Computed values

(111) face of bare platinum, ordered monolayer of the alcohol C18H38O (R-OH → RO* + ½ H2, R = octadecyl) by BEEF-vdW on rev-vdW-DF2 geometries (remark: this kind of calculation missed its lab check) => packing density with the lowest energy per molecule among 3.75, 4.28 and 5 3.75 molecules/nm²
bare tetragonal SrTiO3(001), TiO2-ended, ordered monolayer of the alcohol C10H5F17O (R-OH → RO* + H*, R = 1H,1H,2H,2H-perfluorodecyl, H* on a surface anion) by BEEF-vdW on rev-vdW-DF2 geometries (remark: this kind of calculation missed its lab check) => packing density with the lowest energy per molecule among 1.65, 2.2 and 3.3 1.65 molecules/nm²
unmodified RuAl (110) surface, ordered monolayer of C6H6O (R-OH → RO* + ½ H2, R = phenyl) by rev-vdW-DF2 (remark: this kind of calculation missed its lab check; r2SCAN+rVV10's magnetism here may be an artefact; at one density or more, a ring has leant over, and binds through its carbons) => grafting density that minimizes the energy per molecule (candidates 3.19 and 3.99) 3.19 molecules/nm²
theta-TaN(0001) terminated by Ta, ordered monolayer of the amine C10H6F17N (R-NH2 → RNH2*, R = 1H,1H,2H,2H-perfluorodecyl) by r2SCAN+rVV10 on rev-vdW-DF2 geometries (remark: this kind of calculation missed its lab check) => packing density with the lowest energy per molecule among 2.69, 3.36 and 3.84 3.36 molecules/nm²